Simulation summary

gas-phase abstraction pathway from SiH(CH3)3 + O to SiH(CH2)(CH3)2 + OH; r2SCAN-D4//ωB97X-D3(BJ); 298 K reaction enthalpy: -29.8 kJ/mol
gas-phase reaction GeBr3 → GeBr2 + Br; PBE0-D3(BJ); BDE_298: 154.9 kJ/mol; reaction entropy at 298 K and 1 bar: 125 J/(mol K)
a-SiO2 (4.1 Si-CH3/nm²), F atom (bonded to Si of the surface) of reacted ClF3 (split into ClF (with no bond to the surface), CH3F (with CH3 from the slab, with no bond to the surface) and F (on Si)), coverage = 0.69/nm2; r2SCAN ΔSCF on r2SCAN+rVV10 geometries (remark: not checked against measurements; one small patch, and a learned potential made the glass; other products may be lower); F 1s BE shift (ref. average of the inequivalent Cl-bonded F atoms in ClF3 gas): -0.89 eV; initial-state part of the F 1s shift (relative to F bonded to Cl in gaseous ClF3, the mean over its unlike such atoms): -1.12 eV; final-state (screening) part of the F 1s shift (relative to F bonded to Cl in gaseous ClF3, the mean over its unlike such atoms): 0.23 eV
bixbyite In2O3 (space group Ia-3), Cr on In's site, in its lowest form at each charge; DFT-r2SCAN (remark: its two charges lie on unlike sites or axes; not checked against measurements); charge-state transition level (0/+) referenced to the VBM: 0.91 eV; pressure derivative of the (+1/0) level position above the valence-band maximum: 9 meV/GPa; rate of change with pressure of EC − ET for the (+1/0) level: 25 meV/GPa
an extra O atom in amorphous Ru50Ta50, in one cell, at the most stable site, with nearby atoms Ta 2.04, Ta 2.10, Ta 2.11, Ta 2.13 Å away, without zero-point energy; DFT-r2SCAN (remark: not checked against measurements; a learned potential made the glass); solution energy per atom at the most stable site relative to triplet O2 gas: -3.47 eV
Hf2Ga3 (space group Fdd2), r2SCAN structure, axes c < a < b; r2SCAN with spin–orbit coupling; areal ballistic conductance for transport normal to the (001) plane: 0.499 ×10¹⁵ S/m²; areal ballistic conductance for transport normal to the (100) plane: 0.351 ×10¹⁵ S/m²; areal ballistic conductance for transport normal to the (010) plane: 0.331 ×10¹⁵ S/m²; areal ballistic conductance for transport normal to the (110) plane: 0.346 ×10¹⁵ S/m²; areal ballistic conductance for transport normal to the (101) plane: 0.463 ×10¹⁵ S/m²; areal ballistic conductance for transport normal to the (011) plane: 0.478 ×10¹⁵ S/m²
[MoF5(OH)]²⁻ in aqueous solution, six-coordinate octahedral, total spin 1; B3LYP-D4/C-PCM with no outer waters; minimum bond length r_min(Mo–F): 1.969 Å; Mo–F bond length (max): 2.026 Å; r(Mo-OH): 1.944 Å
PbTe (space group Fm-3m), coherent twin boundary through the cations on (111), repeated every 30 Å; HSE06 on r2SCAN geometries (remark: not checked against measurements; a shift away from the gap comes only from the repetition); computed bandgap narrowing: 0.030 eV; ΔEv relative to the perfect crystal: -0.035 eV; CBM shift relative to the perfect crystal: -0.065 eV
C at the Σ11 (113)[1-10] symmetric tilt grain boundary in fcc Rh, one solute atom per 0.84 nm²; DFT-PBEsol (remark: only its sign in r2SCAN was checked against measurements); solute-induced change in the work of separation per solute atom in the Rice-Wang model, lowest-energy site on either fracture surface (negative = embrittling): -0.73 eV
wurtzite aluminum nitride (space group P63mc), point defect N_Al, charge +3, spin 1/2, about Cs symmetry, nucleus: Al with 4 N at 1.88 to 1.90 Å, 4.6 Å from the atom with the most spin, mean of 2 alike; DFT-HSE06 (remark: the isotropic part lacks core polarization); smallest-magnitude principal value of the ²⁷Al hyperfine tensor: 4.17 MHz; intermediate-magnitude principal value of the ²⁷Al hyperfine tensor: 4.18 MHz; largest-magnitude principal component of A(²⁷Al): 7.75 MHz
alpha-gallium nitride, point defect Ni_Ga, neutral defect with 3 unpaired electrons, concentration 1 × 10²⁰ cm⁻³, T = 300 K, RTA; HSE06 (partly with r2SCAN force constants) + T-matrix and Boltzmann transport (remark: the same calculation in r2SCAN missed its lab check; leaves out scattering by the defect's spin or reorientation); upper cutoff frequency for 50% of the cumulative phonon thermal conductivity: 3.1 THz; cutoff phonon mean free path for 50% accumulation of κ_lat: 470 nm
gas-phase reaction SiF(CH3)3 → Si(CH2)(CH3)2 + HF; transition-state theory on CCSD(T)//PBE0-D3(BJ) with Lindemann falloff (remark: the same calculation in ωB97M-V missed its lab check on main-group rates; the saddle lies below the separated products); log10 of the pressure-dependent rate constant in s⁻¹ at 300 °C and 100 Pa of N2: -18.1
interfacial S in the Cu(111)/Ti-TiN(111) coincidence interface (Ti-terminated TiN), A = 0.66 nm² per solute, coincidence lattice of 4:3 surface meshes, azimuthal rotation 30°, TiN strained by -2.4% and -2.4%; DFT-PBEsol (remark: the same calculation in r2SCAN missed its lab check; an idealized interface, with no sites tried inside the TiN; the conductor would break within itself first); Rice-Wang ΔW_sep per solute, solute retained on the cleaved TiN surface (< 0 embrittling): -2.99 eV
Ga2O3 in the amorphous state, Ga atom (neighbours O at 1.85, 1.88, 1.92 and 2.22 Å; nearest metal Ga at 3.00 Å; 1.54 Å from the defect) with the most spin in its sphere at an O vacancy (charge +1; the missing O was bonded to 3 Ga; nearest metals Ga at 1.5 Å, Ga at 1.8 Å, Ga at 2.3 Å, Ga at 3.2 Å and Ga at 3.3 Å); LAK on r2SCAN geometries (remark: not checked against measurements; a learned potential made the glass; the isotropic part lacks core polarization; this form is never the stable one in HSE06); isotropic hyperfine parameter for ⁶⁹Ga: 1125 MHz; ⁶⁹Ga hyperfine tensor eigenvalue closest to zero: 1071 MHz; ⁶⁹Ga hyperfine principal value (intermediate in magnitude): 1074 MHz; ⁶⁹Ga hyperfine coupling Azz (largest-magnitude principal value): 1231 MHz
hydroxylated α-Al2O3(0001) (15.3 bridging OH/nm²), C atom (bonded to 2 H, C and Zn; one of 2 alike) of intact adsorbed ZnEt2, coverage = 0.73/nm2; r2SCAN on r2SCAN+rVV10 geometries; Bader atomic charge q(C) in the electronic ground state: -0.30 e; Bader charge of C with the core hole (hole charge included): -1.13 e; core-hole-induced increase in the adsorbate's Bader electron count (overestimates CT): 0.10
diamond-cubic Ge (space group Fd-3m), Ni on Ge's site; DD-RSH-CAM (remark: an unsure finite-size correction; spin-orbit coupling matters here, and is left out; may be too deep; less sure for a partly filled d or f shell; this method missed its lab check); acceptor ionization energy (-/0): 0.25 eV; charge-state transition level (-/0) under the CBM: 0.46 eV [lab value: Ge (Fd-3m): defect level above the valence band 0.23 eV (for Ni, acceptor, 0/-, substitutional), defect level below the conduction band 0.3 eV (for Ni, acceptor)]
organosilicate glass (SiCOH) with two methyl groups to three Si (modelled as Si27C18O45H54), reaction Si-O + CH3OH → Si-OCH3 + H-O of one molecule with one Si-O bond, at one 1.63 Å bond picked for a low transition state and for a low product, with the attacked Si bonded to 4 O, and the leaving O to 2 Si at an angle of 126° to the bond; transition-state theory on r2SCAN+rVV10 (remark: not checked against measurements; the glass is a bond-switching model; no tunnelling or back reaction); log10 of the attempt frequency in s⁻¹ at 900 °C, including the zero-point energy factor: 12.3
single interstitial Zn atom in a-MgAl2O4, averaged over the lowest-energy site in each cell; DFT-r2SCAN (remark: not checked against measurements; a learned potential made the glass); charge-state transition level (0/2+) referenced to the VBM: 2.87 eV
one germanium atom incorporated on the zirconium sublattice of ZrSi2 at 4.3 Å below the silicon-terminated (021) face, axes c < a < b; r2SCAN+rVV10 on rescaled rev-vdW-DF2 geometries (remark: the same calculation in rev-vdW-DF2 missed its lab check on pure metals); substitutional formation energy E_form (Ge supplied by solid germanium, Zr removed to solid zirconium): 5.16 eV
the reaction HCl* + O* → OH* + Cl* on Cu(111); r2SCAN+rVV10//rev-vdW-DF2 (remark: not checked against measurements); reaction energy E_rxn, non-interacting separate adsorbates: -2.01 eV
InGaZnO4 in the amorphous state, Zn atom (bonded to 5 O; to 4 O without the defect; 2.16 Å from the defect) at interstitial H (charge -1; as a hydroxyl; nearest metals Zn at 2.2 Å, Ga at 2.4 Å, Ga at 2.6 Å, In at 2.7 Å and Ga at 3.1 Å); DFT-r2SCAN (remark: not checked against measurements; a learned potential made the glass; the structure isn't a minimum in HSE06; metals trap two of the electrons, and in HSE06 such forms are almost never as stable as charge +1; includes a lasting rearrangement of the glass; without the cell's charged background, about 0.2 eV higher per unit of positive charge; with the core hole its sign may differ); Zn 1s binding energy shift in the initial-state approximation, relative to the Zn mean in the pristine film: 0.23 eV; initial-state Zn 1s core-level binding energy shift relative to the same atom in the defect-free structure: -0.13 eV
bare tungsten(110), reaction [C2H3O2]* + Mo(NtBu)2(NMe2)2 → NMe2* + [C2H3O2]Mo(NtBu)2(NMe2)* (Mo(NtBu)2(NMe2)2 = bis(tert-butylimido)bis(dimethylamido)molybdenum) at a full inhibitor layer of acetic acid (bound by AcOH → C2H3O2* + ½ H2; 7.4 per nm²), in-plane cell area 1.48 nm²; rev-vdW-DF2//r2SCAN+rVV10 (remark: not checked against measurements; from a constrained structure, not a true saddle); TS energy relative to separated reactants: 6.84 eV; activation barrier from the adsorbed state: 7.41 eV
the gas-phase dissociative ionization e⁻ + nPrNH2 → CH3CH2CHNH2⁺ + H + 2 e⁻, parent molecule: propylamine; r2SCAN-D4//ωB97X-D3(BJ); 0 K thermochemical threshold energy: 9.30 eV
gaseous MoO3, name: molybdenum trioxide; B2GP-PLYP-D3(BJ)//ωB97X-D3(BJ) (remark: not checked against measurements); EA_v: 2.65 eV; EA_ad: 2.91 eV; anion VDE: 3.00 eV
substitutional Sn on Al sites at the θ-CuAl2 (101)[010] symmetric tilt boundary, 1.08 solutes per nm² of boundary; DFT-PBEsol (remark: not checked against measurements; a lower structure of the clean boundary exists); ΔE_seg, most stable site, referenced to the like site in bulk CuAl2 (negative for binding): -0.32 eV
ferroelectric orthorhombic (Pca2_1) ZrO2 with 1.56% uncompensated oxygen vacancies (per O site), single-domain (001)-oriented film, 0% biaxial strain, Zr32O63 supercell, axis 1 along the long axis, axis 3 along the polarization referenced to fluorite; r2SCAN+rVV10 (remark: not checked against measurements); C44: 87 GPa; C55: 90 GPa; C66: 127 GPa
dissociative electron attachment to gas-phase GeH3(SH) producing GeH3⁻ and SH; CCSD(T)//ωB97X-D3(BJ) (remark: not checked against measurements); 0 K thermochemical threshold energy: 1.68 eV
molecular N2 trapped interstitially in an amorphous In/Ga/Zn oxide, In:Ga:Zn = 5:1:6, at a site beside a void where it rests at charge 0 as an N2 molecule, with N bonded to Zn at 2.42 Å, and N bonded to Zn at 2.36 Å, Fermi level at the conduction band minimum, against N2 gas; HSE06 (relaxed in HSE06) (remark: a learned potential made the glass; not checked against measurements; without dispersion; one site in one model; includes a lasting rearrangement of the glass); energy of formation for charge state 0: 1.90 eV
borophosphosilicate glass with three B and two P to 14 Si (modelled as Si28B6P4O75), reaction B-O + HF → B-F + H-O of one molecule with one B-O bond, lowest found in a search over such bonds; PBE0-D3(BJ) on r2SCAN+rVV10 geometries (remark: barely checked against measurements; the glass is a bond-switching model; probably about 0.2 eV too low, to judge by coupled cluster on molecules; the molecule may have easier ways to react; the attacked bond doesn't fully break); energy of the activated complex relative to the free gas and the bare glass: 0.67 eV
Ru (ruthenium) (space group P63/mmc), free-standing (11-20) nanofilm (thickness 1.76 nm), at 300 K, for charge transport in the [0001] direction in a slab of 13 atomic planes; PBEsol on rescaled r2SCAN geometries (remark: not checked against measurements; functionals differ widely on its moments); ballistic conductance per unit width at E − EF = -0.2 eV: 27.5 G₀/nm; ballistic conductance per unit width at E − EF = -0.1 eV: 25.8 G₀/nm; ballistic conductance per unit width at E − EF = +0.1 eV: 25.1 G₀/nm; ballistic conductance per unit width at E − EF = +0.2 eV: 26.5 G₀/nm
a-In-Zn-O (cation ratio In:Zn = 1:2), In atom (bonded to 6 O at 2.11 to 2.25 Å), no defects, quench #1; DFT-r2SCAN (remark: such values missed their lab check, which had only other elements; a learned potential made the glass); ¹¹⁵In quadrupolar coupling constant C_Q: -171 MHz; η (EFG): 0.26
Co on the Al site at the Σ3 (112)[1-10] symmetric tilt grain boundary of CsCl-type NiAl, 4.98 solutes per nm² of boundary; DFT-r2SCAN (remark: the solute changed the boundary's structure; the functionals differ on the solute's moment); m_Co, magnetic moment of the Co solute: 1.53 μ_B